Relaxed structures from a DFT study of the In vacancy at the P core of the 30° Shockley partial in InP (F-43m)

They can include metastable forms and reference structures, such as a clean host or a free molecule. Learned potentials proposed many of the starting structures, and made any amorphous part.

The defect in the dipole's cell (In287P288, charge -3), relaxed in r2SCAN:
575
Lattice="22.3452 -20.4671 0.9988 21.172 20.4671 -0.9253 0 0 16.707" pbc="T T T"
P 13.004 9.784 -0.403
In 27.55 7.226 -0.256
P 27.515 9.777 -0.256
In 15.43 10.627 -0.273
In 29.907 10.663 -0.341
P 17.896 6.39 -0.228
P 25.144 6.374 -0.196
In 20.311 7.228 -0.192
P 20.287 9.782 -0.206
In 22.7 10.633 -0.201
P 15.468 13.191 -0.248
P 22.705 13.183 -0.161
In 17.894 14.043 -0.169
In 25.114 14.052 -0.193
In 25.215 3.82 -0.136
P 17.971 16.6 -0.075
P 25.14 16.587 -0.113
In 20.404 17.47 -0.051
In 15.844 0.446 0.016
In 22.932 0.413 0.022
P 13.525 -0.465 0.102
In 27.993 -2.984 0.235
In 13.508 -3.011 0.27
P 30.528 -7.235 0.393
P 32.974 -3.743 0.369
In 11.162 -6.529 0.474
In 32.947 -6.327 0.485
P 11.199 -4.029 0.49
P 8.731 -7.273 0.624
In 6.341 -2.899 0.715
In 35.418 -2.929 0.85
In 4.248 0.369 1.007
P 6.59 -0.439 1.112
P 42.966 -0.44 1.111
In 40.581 0.422 1.173
P 35.618 -0.395 1.281
P 4.462 2.948 1.279
P 9.819 -0.499 1.464
In 6.969 3.659 1.506
In 35.93 3.887 1.519
P 6.942 6.294 1.464
P 35.971 6.439 1.557
In 9.349 7.179 1.634
P 33.522 3.127 1.689
In 31.146 7.295 1.702
P 31.129 9.837 1.728
In 11.79 10.665 1.666
P 11.87 2.913 1.755
In 14.254 3.811 1.848
P 14.243 6.38 1.765
P 28.763 6.387 1.827
P 16.656 9.786 1.825
In 26.317 10.647 1.838
In 28.826 3.828 1.888
P 21.526 6.378 1.904
In 16.659 7.224 1.85
In 23.936 7.229 1.893
P 23.909 9.782 1.883
In 19.075 10.635 1.881
P 19.098 13.192 1.921
P 26.318 13.192 1.876
In 21.516 14.054 1.937
P 31.262 -0.455 1.977
P 19.18 2.977 1.953
P 26.427 2.969 1.956
In 21.589 3.822 1.968
P 21.58 16.605 2.032
In 24.003 17.49 2.007
P 24.172 -0.444 2.107
In 12.115 0.344 2.07
In 19.33 0.426 2.13
In 26.571 0.414 2.07
P 16.935 -0.421 2.174
P 19.539 -17.483 2.302
In 21.96 -16.633 2.263
P 22.017 -14.068 2.343
In 21.993 -6.397 2.339
P 21.924 -3.84 2.259
In 17.075 -2.974 2.288
In 24.337 -2.996 2.269
In 33.508 0.66 2.332
In 17.205 -13.193 2.399
In 24.445 -13.234 2.361
P 24.451 -10.664 2.38
P 17.202 -10.638 2.422
In 19.612 -9.795 2.377
In 26.876 -9.823 2.428
P 26.857 -7.257 2.388
P 19.58 -7.238 2.353
In 14.736 -6.384 2.436
P 14.686 -3.833 2.388
P 29.23 -3.842 2.356
In 31.651 -2.954 2.393
In 9.89 -2.906 2.398
In 29.278 -6.403 2.462
P 31.727 -10.696 2.565
In 12.37 -9.8 2.561
P 12.346 -7.256 2.597
P 34.163 -7.22 2.6
In 7.537 -6.357 2.716
In 36.598 -6.4 2.828
P 7.533 -3.839 2.774
P 36.661 -3.839 2.92
In 39.113 -3.008 3.019
P 3.008 -0.43 3.109
P 39.37 -0.458 3.24
In 0.636 0.425 3.163
In 36.983 0.373 3.35
P 8.158 2.672 3.538
P 37.102 2.959 3.571
In 10.45 3.716 3.741
P 10.599 6.322 3.735
In 34.776 7.275 3.662
In 32.381 3.988 3.805
P 32.346 6.516 3.793
In 12.994 7.217 3.833
P 13.013 9.797 3.774
In 29.925 10.68 3.826
In 27.557 7.245 3.916
P 27.527 9.796 3.917
In 15.433 10.642 3.902
P 15.461 13.206 3.929
P 15.514 2.976 3.969
P 30.036 2.967 3.963
In 17.934 3.814 4.025
In 25.215 3.824 4.037
P 17.886 6.374 3.951
P 25.153 6.38 3.978
In 20.302 7.223 3.986
P 20.29 9.782 3.97
In 22.704 10.643 3.974
P 22.725 13.198 4.014
In 17.888 14.047 4.011
In 25.137 14.083 3.973
In 30.121 0.387 4.105
P 22.814 2.97 4.062
P 17.951 16.604 4.114
P 25.217 16.627 4.062
In 20.38 17.471 4.125
P 27.73 -0.454 4.195
P 20.577 -0.438 4.201
In 15.609 0.426 4.213
In 22.968 0.417 4.186
P 23.151 -17.479 4.347
In 20.708 -2.991 4.34
P 13.18 -0.422 4.322
In 25.603 -16.662 4.359
In 18.327 -16.632 4.398
P 25.649 -14.081 4.447
In 20.81 -13.217 4.435
P 23.208 -7.249 4.435
In 18.37 -6.392 4.442
P 25.562 -3.851 4.377
P 18.308 -3.838 4.366
In 27.981 -2.998 4.419
P 18.395 -14.067 4.473
In 28.084 -13.24 4.512
P 20.816 -10.653 4.463
P 28.096 -10.661 4.526
In 16 -9.792 4.52
In 23.236 -9.812 4.462
P 15.968 -7.243 4.504
In 25.629 -6.41 4.465
P 32.99 -3.729 4.542
In 13.427 -2.966 4.451
P 13.6 -10.651 4.613
In 30.521 -9.807 4.632
P 30.533 -7.226 4.57
In 11.09 -6.3 4.641
P 11.005 -3.72 4.616
In 32.953 -6.316 4.659
P 8.726 -7.245 4.785
P 6.793 -0.298 4.845
In 6.435 -2.81 4.9
In 35.46 -2.97 5.02
In 33.593 0.653 5.13
In 4.389 0.395 5.161
P 42.891 -0.438 5.29
In 40.508 0.426 5.372
P 4.481 2.983 5.444
In 6.961 3.82 5.434
P 35.838 -0.47 5.484
P 6.933 6.396 5.624
In 35.957 3.895 5.676
P 35.981 6.443 5.736
In 9.364 7.202 5.783
In 11.795 10.674 5.84
P 11.822 2.901 5.912
P 33.567 3.105 5.861
P 14.229 6.36 5.945
In 31.141 7.305 5.898
P 31.127 9.844 5.905
In 14.238 3.786 6.031
In 28.814 3.833 6.029
P 28.758 6.391 5.998
In 16.648 7.213 6.026
P 16.651 9.778 5.997
In 26.314 10.636 6.013
P 19.186 2.975 6.124
P 26.418 2.969 6.129
In 21.595 3.82 6.142
P 21.527 6.376 6.078
In 23.937 7.226 6.066
P 23.906 9.779 6.058
In 19.071 10.629 6.055
P 19.099 13.187 6.092
P 26.302 13.182 6.054
In 21.517 14.053 6.104
In 24 17.495 6.142
P 31.468 -0.383 6.18
P 21.581 16.607 6.195
P 16.951 -0.433 6.257
P 24.147 -0.448 6.298
In 19.343 0.422 6.258
In 26.536 0.415 6.27
In 21.943 -16.627 6.434
P 21.922 -3.843 6.443
In 17.079 -2.984 6.438
In 24.334 -3 6.45
P 19.52 -17.48 6.479
P 22.011 -14.062 6.519
In 24.438 -13.22 6.524
P 19.58 -7.239 6.535
In 21.993 -6.399 6.519
P 14.691 -3.852 6.503
P 29.258 -3.818 6.53
In 12.052 0.411 6.525
In 17.214 -13.19 6.573
P 24.452 -10.653 6.554
P 17.205 -10.636 6.604
In 19.615 -9.796 6.556
In 26.877 -9.811 6.603
P 26.867 -7.243 6.565
In 14.744 -6.402 6.588
In 29.291 -6.384 6.638
In 31.681 -2.909 6.569
P 31.732 -10.679 6.743
In 12.37 -9.805 6.688
P 12.345 -7.259 6.665
P 34.163 -7.214 6.778
In 7.526 -6.409 6.888
In 9.91 -3.07 6.873
In 36.597 -6.4 7.018
P 7.51 -3.875 6.963
P 36.649 -3.841 7.128
In 7.576 0.404 7.149
In 39.092 -2.992 7.208
P 2.994 -0.415 7.195
In 0.615 0.434 7.289
P 39.312 -0.439 7.462
In 36.924 0.453 7.605
P 8.072 2.936 7.617
P 9.883 -0.606 7.722
P 37.102 3.01 7.762
In 34.764 7.284 7.834
In 10.525 3.712 7.937
P 10.57 6.311 7.909
P 13.004 9.786 7.949
In 32.367 3.905 7.952
P 32.354 6.457 7.957
In 12.982 7.204 8.008
In 29.908 10.657 8.005
P 15.549 2.976 8.138
P 29.999 3 8.127
P 17.894 6.387 8.125
In 27.55 7.224 8.096
P 20.287 9.783 8.147
P 27.515 9.776 8.094
In 15.431 10.627 8.078
P 15.468 13.192 8.105
In 30.176 0.452 8.21
P 22.811 2.966 8.242
In 17.956 3.832 8.195
In 25.215 3.819 8.216
P 25.144 6.373 8.156
In 20.31 7.227 8.161
In 22.701 10.635 8.15
P 22.704 13.188 8.191
In 17.894 14.043 8.182
In 25.113 14.05 8.151
P 25.133 16.598 8.234
P 27.782 -0.437 8.342
P 17.967 16.601 8.279
In 20.397 17.472 8.298
P 13.5 -0.479 8.45
P 20.531 -0.435 8.381
In 15.834 0.438 8.366
In 22.933 0.411 8.371
P 23.146 -17.473 8.514
In 25.589 -16.629 8.498
P 18.288 -3.834 8.541
In 20.693 -2.988 8.516
In 18.339 -16.621 8.584
P 25.636 -14.061 8.62
In 20.812 -13.212 8.614
P 20.822 -10.65 8.641
In 23.24 -9.808 8.641
P 23.216 -7.247 8.613
In 18.358 -6.39 8.619
In 25.635 -6.403 8.641
P 25.575 -3.843 8.552
In 13.532 -3.03 8.619
In 27.994 -2.983 8.588
P 18.398 -14.059 8.654
In 28.068 -13.224 8.694
P 28.091 -10.651 8.71
In 15.986 -9.793 8.696
P 15.952 -7.239 8.681
P 30.529 -7.226 8.749
P 32.975 -3.739 8.723
P 13.574 -10.628 8.783
In 30.519 -9.806 8.81
In 11.171 -6.554 8.814
In 32.949 -6.322 8.838
P 11.213 -4.044 8.804
P 8.732 -7.275 8.957
In 6.357 -2.992 9.077
In 35.418 -2.926 9.203
P 6.398 -0.439 9.249
In 4.062 0.452 9.355
P 42.953 -0.437 9.465
In 40.568 0.424 9.528
P 35.619 -0.393 9.634
P 4.409 2.996 9.62
In 6.872 3.811 9.682
P 6.92 6.381 9.802
In 35.93 3.888 9.872
P 35.971 6.44 9.909
P 9.959 -0.635 9.966
P 33.522 3.128 10.043
In 9.358 7.19 9.973
In 11.792 10.666 10.019
P 11.884 2.92 10.073
P 14.24 6.379 10.117
In 31.147 7.29 10.052
P 31.13 9.832 10.076
In 14.288 3.816 10.197
In 28.826 3.826 10.24
P 28.763 6.385 10.178
In 16.66 7.223 10.204
In 23.936 7.226 10.246
P 16.653 9.784 10.177
P 23.906 9.78 10.236
In 19.073 10.633 10.234
In 26.315 10.635 10.19
P 26.308 13.184 10.226
P 31.262 -0.454 10.332
P 19.183 2.975 10.304
P 26.426 2.967 10.309
In 21.592 3.821 10.32
P 21.525 6.376 10.256
P 19.094 13.191 10.274
In 21.512 14.049 10.29
In 26.572 0.413 10.422
P 21.57 16.604 10.384
In 23.99 17.473 10.355
P 16.945 -0.429 10.514
P 24.173 -0.445 10.458
In 12.231 0.403 10.463
In 19.339 0.424 10.475
In 21.949 -16.626 10.613
P 21.924 -3.841 10.611
In 17.094 -2.982 10.636
In 24.337 -2.998 10.622
P 19.532 -17.481 10.658
P 22.009 -14.063 10.699
In 24.433 -13.222 10.712
P 24.447 -10.656 10.737
In 19.613 -9.797 10.73
P 19.581 -7.239 10.705
P 26.855 -7.249 10.747
In 21.994 -6.398 10.693
P 14.706 -3.851 10.731
P 29.23 -3.84 10.712
In 31.651 -2.953 10.748
In 33.508 0.661 10.685
In 17.206 -13.194 10.751
P 17.202 -10.639 10.775
In 26.869 -9.813 10.789
In 14.749 -6.404 10.783
In 29.278 -6.4 10.818
In 9.957 -3.101 10.797
P 31.726 -10.691 10.92
In 12.376 -9.82 10.906
P 12.358 -7.277 10.934
P 34.162 -7.22 10.954
In 7.539 -6.426 11.063
P 7.556 -3.885 11.121
In 36.598 -6.401 11.181
In 7.812 0.421 11.183
P 36.658 -3.84 11.274
In 39.109 -3.008 11.373
P 2.969 -0.439 11.469
In 0.589 0.429 11.528
P 39.366 -0.458 11.599
In 36.98 0.375 11.707
P 8.133 2.923 11.773
P 37.1 2.961 11.927
In 34.776 7.272 12.016
In 10.591 3.706 12.117
P 10.582 6.302 12.088
P 32.344 6.516 12.147
P 13.004 9.783 12.127
In 32.38 3.989 12.159
In 12.993 7.203 12.19
In 29.927 10.661 12.179
P 15.526 2.971 12.322
P 30.035 2.967 12.317
P 17.887 6.374 12.304
P 25.152 6.378 12.331
In 20.304 7.223 12.339
In 27.557 7.239 12.269
P 20.288 9.78 12.323
P 27.525 9.79 12.27
In 15.427 10.633 12.256
In 22.703 10.637 12.329
P 15.456 13.199 12.283
In 25.133 14.058 12.334
P 22.814 2.969 12.416
In 17.946 3.815 12.378
In 25.215 3.823 12.39
P 22.719 13.193 12.368
In 17.883 14.042 12.366
P 25.196 16.61 12.414
P 27.729 -0.453 12.55
In 22.971 0.417 12.537
In 30.12 0.387 12.459
P 17.946 16.599 12.467
In 20.373 17.467 12.484
P 20.581 -0.439 12.551
In 15.661 0.422 12.568
P 23.136 -17.477 12.703
In 25.572 -16.632 12.721
P 25.56 -3.85 12.733
P 18.312 -3.84 12.723
In 20.712 -2.992 12.694
P 13.24 -0.445 12.674
In 18.325 -16.63 12.756
P 18.392 -14.065 12.83
P 25.634 -14.066 12.807
In 20.806 -13.215 12.794
P 20.813 -10.651 12.82
In 23.232 -9.81 12.823
P 23.206 -7.248 12.793
In 18.372 -6.394 12.796
In 25.627 -6.409 12.825
In 13.472 -2.995 12.803
In 27.979 -2.997 12.774
In 28.066 -13.233 12.889
P 28.093 -10.66 12.888
In 16 -9.797 12.875
P 15.971 -7.247 12.861
P 30.532 -7.229 12.925
P 32.988 -3.731 12.897
P 13.6 -10.654 12.969
In 30.52 -9.81 12.992
In 11.117 -6.371 12.999
In 32.951 -6.319 13.014
P 11.067 -3.798 12.992
P 8.733 -7.263 13.142
In 6.447 -2.991 13.265
In 35.458 -2.971 13.375
P 6.739 -0.444 13.374
In 4.305 0.402 13.513
In 33.592 0.653 13.484
P 42.884 -0.443 13.662
In 40.501 0.426 13.733
P 35.836 -0.471 13.84
P 4.457 2.965 13.791
In 6.912 3.771 13.897
In 35.955 3.896 14.032
P 6.938 6.352 13.971
P 35.978 6.446 14.094
P 33.565 3.105 14.216
In 9.367 7.18 14.159
In 11.79 10.664 14.197
P 11.847 2.884 14.285
P 14.229 6.36 14.301
In 31.14 7.304 14.254
P 31.126 9.843 14.265
In 14.26 3.788 14.389
In 28.813 3.833 14.383
P 21.528 6.375 14.431
P 28.757 6.391 14.353
In 16.649 7.214 14.38
In 23.938 7.223 14.419
P 16.649 9.777 14.351
P 23.904 9.775 14.413
In 19.07 10.627 14.41
In 26.313 10.628 14.369
P 19.098 13.185 14.446
P 26.302 13.173 14.413
P 31.467 -0.384 14.534
P 19.189 2.976 14.481
P 26.417 2.969 14.484
In 21.597 3.821 14.496
In 21.516 14.048 14.464
P 21.579 16.601 14.547
In 24 17.482 14.521
P 16.972 -0.433 14.619
In 19.358 0.424 14.613
In 26.534 0.415 14.624
P 24.144 -0.447 14.653
P 19.52 -17.481 14.835
In 21.942 -16.627 14.803
P 21.919 -3.841 14.8
In 17.086 -2.985 14.798
In 24.331 -2.998 14.806
P 22.008 -14.063 14.877
In 17.211 -13.188 14.931
In 24.435 -13.222 14.901
P 24.451 -10.656 14.914
In 19.612 -9.794 14.913
P 26.866 -7.251 14.923
P 19.577 -7.237 14.893
In 14.748 -6.404 14.947
In 21.99 -6.398 14.876
P 14.701 -3.854 14.875
P 29.256 -3.82 14.884
In 31.679 -2.91 14.924
In 12.094 0.371 14.854
P 17.201 -10.634 14.963
In 26.879 -9.821 14.974
P 12.353 -7.272 15.044
In 29.289 -6.387 14.993
P 31.728 -10.699 15.096
In 12.372 -9.814 15.051
P 34.16 -7.223 15.131
In 9.938 -3.115 15.215
In 7.531 -6.435 15.256
P 7.532 -3.911 15.348
In 36.594 -6.405 15.372
P 36.647 -3.846 15.481
In 39.091 -2.995 15.564
P 3.021 -0.434 15.572
In 0.641 0.427 15.65
In 7.642 0.368 15.692
P 39.31 -0.442 15.821
P 9.97 -0.658 15.953
In 36.923 0.453 15.96
P 8.094 2.914 16.004
P 37.102 3.009 16.116
In 34.762 7.287 16.194
In 10.552 3.691 16.33
In 32.365 3.906 16.307
P 10.574 6.297 16.273
P 32.353 6.459 16.314
In 12.98 7.202 16.37
P 15.549 2.983 16.502
P 29.999 3 16.482
In 30.175 0.452 16.564
P 22.81 2.967 16.598
In 17.954 3.835 16.552
P 20.53 -0.432 16.743
P 27.781 -0.437 16.696
P 23.161 -17.48 16.87
In 25.613 -16.658 16.912
In 18.339 -16.621 16.941
P 18.285 -3.829 16.905
P 25.574 -3.843 16.906
In 20.69 -2.985 16.874
P 18.397 -14.059 17.009
P 25.649 -14.084 16.976
In 20.811 -13.213 16.974
P 20.82 -10.65 16.996
In 23.239 -9.809 16.999
P 15.948 -7.233 17.045
P 23.215 -7.247 16.967
In 18.354 -6.386 16.977
In 25.634 -6.403 16.996
In 28.093 -13.279 17.083
P 28.099 -10.691 17.064
P 13.572 -10.625 17.15
In 15.982 -9.787 17.055
In 30.517 -9.817 17.167
